Simulation summary

With r2SCAN + one-dimensional multiphonon theory with HSE06 coupling, we obtain for Fe on the Hf site (Fe(Hf)) in monoclinic HfO2 (space group #14) (net magnetization 6 μB (q = +2), 5 μB (q = +1)) (remark: the same atoms are lower as another defect; the spin is unsure; one charge would lose its carrier to a band; the host also self-traps holes; from an extrapolated curve; such values missed their lab check badly, and real capture can be far faster) a direct multiphonon capture cross-section at 300 K (hole capture at charge +1) of 3.9e-23 cm².